{"compound": "tetragonal Cu₄ZrS₄", "space_group": "I4̄2m", "method": "DFT (r2SCAN)", "splitting of the top two valence bands [eV]": 0.00}
{"compound": "monoclinic Na₃NdPm₂Te₆", "space_group": "C2/m", "method": "r²SCAN+rVV10", "splitting of the top two valence bands [eV]": 0.00}
{"compound": "rhombohedral NaLiSn₂Br₆", "space_group": "R3", "method": "r²SCAN+rVV10", "splitting of the top two valence bands [eV]": 0.60}
{"compound": "orthorhombic K₅Li₂NdF₁₀", "space_group": "Pnma", "method": "DFT (r2SCAN)", "splitting of the top two valence bands [eV]": 0.00}